When Sn at the symmetric tilt GB in hcp Ru with boundary plane (101̄3) and tilt axis [12̄10] (substitutional solute on the Ru site, 1.5 atoms nm⁻²) is calculated with LAK + Landauer transport (remark: the same calculation in r2SCAN missed its lab check on pure metals' clean boundaries; may not be converged), the impurity-induced excess boundary resistance (resistance × area) is 0.121 fΩ m², the specific resistance is 0.440 fΩ m², the R̄ is 43.8 % and the areal Landauer conductance is 0.9954 ×10¹⁵ S/m². When N at the Σ3(110) twist GB in bcc W (interstitial dopant, areal concentration 4.69×10¹⁸ m⁻²) is calculated with LAK + Landauer transport (remark: the same calculation in r2SCAN missed its lab check on pure metals' clean boundaries; the functionals differ widely on the added resistance; may not be converged), the impurity-induced excess boundary resistance (resistance × area) is -0.54 fΩ m², the specific resistance is 1.53 fΩ m², the R̄ is 51.7 % and the areal Landauer conductance is 0.3378 ×10¹⁵ S/m². We ran r2SCAN + Landauer transport on H at the [11̄0] Σ19 (331) symmetric tilt GB in fcc Cu (interstitial dopant, areal concentration 0.9×10¹⁸ m⁻²) (remark: this method missed its lab check on pure metals' clean boundaries; may not be converged) and found that its impurity-induced excess boundary resistance (resistance × area) is 0.015 fΩ m², its specific resistance is 0.269 fΩ m², its R̄ is 23.8 % and its areal Landauer conductance is 0.8819 ×10¹⁵ S/m². When the H-decorated Σ9 (221)[11̄0] symmetric tilt grain boundary in fcc Ir (interstitial dopant, areal concentration 4.51×10¹⁸ m⁻²) is calculated with PBEsol + spin-orbit coupling + Landauer transport (remark: the same calculation in r2SCAN missed its lab check on pure metals' clean boundaries; may not be converged), the impurity-induced excess boundary resistance (resistance × area) is 0.044 fΩ m², the specific resistance is 0.716 fΩ m², the R̄ is 57.3 % and the areal Landauer conductance is 0.8002 ×10¹⁵ S/m². We ran LAK + Landauer transport on F at the [11̄0]-tilt Σ11 (113) symmetric grain boundary in fcc Al (substitutional solute on the Al site, 7.56 atoms nm⁻²) (remark: the same calculation in r2SCAN missed its lab check on pure metals' clean boundaries; the solute changed the boundary's structure; may not be converged) and found that its impurity-induced excess boundary resistance (resistance × area) is 0.596 fΩ m², its specific resistance is 0.957 fΩ m², its R̄ is 57.4 % and its areal Landauer conductance is 0.6000 ×10¹⁵ S/m². We ran r2SCAN + Landauer transport on zinc at the symmetric [1̄11] tilt boundary Σ13 (431) of bcc molybdenum (substitutional solute on the Mo site, 0.99 atoms nm⁻²) (remark: this method missed its lab check on pure metals' clean boundaries; may not be converged) and found that its impurity-induced excess boundary resistance (resistance × area) is 0.069 fΩ m², its specific resistance is 0.879 fΩ m², its R̄ is 51.0 % and its areal Landauer conductance is 0.5804 ×10¹⁵ S/m².